Computed values

YbAcBe2Si2 in P63/mmc was studied in r2SCAN, where its crystal density equals 6.61 g/cc, its energy relative to competing phases equals -1 meV atom⁻¹, its cohesive energy of the solid equals 4.25 eV per atom and its N(E_F) equals 0.87 per eV per atom.

Within r2SCAN, TcVLi4O8 in F-43m, No. 216 is found to have a formation energy per atom of -2.2 eV per atom.

Cs2NaNbF6 in Fm-3m was studied in HSE06, where its calculated direct band gap equals 2.31 eV.

Within r2SCAN, Fe7RhN in P4/mmm is found to have a formation energy per atom of -0.1 eV per atom.

spinel cobalt orthogermanate was studied in PBE, where its maximum local moment m_max equals 2.52 μ_B, its saturation magnetisation μ_0M_s equals 0.96 T, its unsigned degree of spin polarisation at E_F equals 100 % and its energy change from FM to the most stable non-FM ordering equals 28 meV per magnetic atom. Experimentally, it has an ordered moment of 3.2 μB (spinel, for Co, neutron diffraction).

Mg(ClO2)2·6H2O in P42/nmc was studied in diffusion Monte Carlo on cohesion (with LDA's fixed nodes), where its DMC cohesive energy equals 3.31 eV per atom.

CoAgNa3O4 in P1, No. 1 was studied in r2SCAN, where its maximum local moment m_max equals 2.91 μ_B, its saturation magnetisation μ_0M_s equals 0.00 T and its energy change from FM to the most stable non-FM ordering equals -7 meV per magnetic atom.

Within r²SCAN+U, VFeF6 in Imma, No. 74 is found to have a volume of 17 Å3/atom.